Computed values

r²SCAN gives GaNb3O9 (Pmc21) a crystallographic density D_x of 5.21 g/cm^3, a decomposition energy ΔE_d (compound minus competing phases) of 90 meV per atom and a cohesive energy of 6.32 eV per atom.

r2SCAN+rVV10 predicts that CNb2Se2 (R-3m) has a crystallographic density D_x of 6.86 g/cm^3, a decomposition energy ΔE_d (compound minus competing phases) of 45 meV per atom, a cohesive energy of 6.22 eV per atom and an electronic density of states at the Fermi level N(E_F) of 0.15 per eV per atom.

Measurements on Mg2BN2Cl (orthorhombic) find a density of 2.385 g/cm³ (powder, X-ray density). r2SCAN+rVV10 gives Mg2BN2Cl (P-6m2) a crystallographic density D_x of 2.29 g/cm^3, a decomposition energy ΔE_d (compound minus competing phases) of 69 meV per atom and a cohesive energy of 4.84 eV per atom.

r²SCAN gives Fe2NaNi (Cmcm) a crystallographic density D_x of 4.88 g/cm^3, a decomposition energy ΔE_d (compound minus competing phases) of 520 meV per atom, a cohesive energy of 3.30 eV per atom and an electronic density of states at the Fermi level N(E_F) of 0.53 per eV per atom.

r²SCAN predicts that BiMg2ScMo6O24 (P21) has a crystallographic density D_x of 3.60 g/cm^3, a decomposition energy ΔE_d (compound minus competing phases) of 47 meV per atom and a cohesive energy of 5.51 eV per atom.

In experiments on GaSb (F-43m), the density is 5.61 g/cm³ (300 K) and the cohesive energy is 134 kcal/mol, or 2.91 eV per atom (ZnS type, atomization enthalpy at 298 K, thermochemical cycle). r2SCAN+rVV10 gives GaSb a crystallographic density D_x of 5.59 g/cm^3, a decomposition energy ΔE_d (compound minus competing phases) of -206 meV per atom and a cohesive energy of 3.12 eV per atom.

r²SCAN predicts that Pd3PtAl3Ge (R3) has a crystallographic density D_x of 9.50 g/cm^3, a decomposition energy ΔE_d (compound minus competing phases) of 38 meV per atom, a cohesive energy of 4.90 eV per atom and an electronic density of states at the Fermi level N(E_F) of 0.22 per eV per atom.

r²SCAN gives Fe5Ge2Ti3 (R-3m) a crystallographic density D_x of 7.88 g/cm^3, a decomposition energy ΔE_d (compound minus competing phases) of 107 meV per atom and a cohesive energy of 4.79 eV per atom.

r2SCAN+rVV10 predicts that CsO3V (Pbcm) has a crystallographic density D_x of 4.13 g/cm^3, a decomposition energy ΔE_d (compound minus competing phases) of -22 meV per atom and a cohesive energy of 5.44 eV per atom.

r2SCAN+rVV10 predicts that F7GaPd (C2/c) has a crystallographic density D_x of 4.62 g/cm^3, a decomposition energy ΔE_d (compound minus competing phases) of 32 meV per atom and a cohesive energy of 3.57 eV per atom.

r2SCAN+rVV10 gives Au2Br2Cl28Na8Te5 (P-1) a crystallographic density D_x of 3.26 g/cm^3, a decomposition energy ΔE_d (compound minus competing phases) of 33 meV per atom and a cohesive energy of 2.72 eV per atom.

r²SCAN predicts that HfMoB4 (P6/mmm) has a crystallographic density D_x of 9.49 g/cm^3, a cohesive energy of 6.78 eV per atom and an electronic density of states at the Fermi level N(E_F) of 0.353 per eV per atom.